Computed values

According to ωB97M-V//ωB97X-D3(BJ), gaseous TaCl2(OH) (name: dichloro(hydroxo)tantalum) has a Ta 5d character of the excess-electron orbital in the rearranged anion of 80 %, a Cl 3p character of the excess-electron orbital in the rearranged anion of 9 %, a Ta 6s character of the excess-electron orbital in the rearranged anion of 6 %, an excess-electron orbital weight outside the occupied shells of the isolated atoms (rearranged anion) of 5 % and a spatial extent (rms radius) of the excess-electron orbital in the anion at its rearranged geometry of 1.6 Å.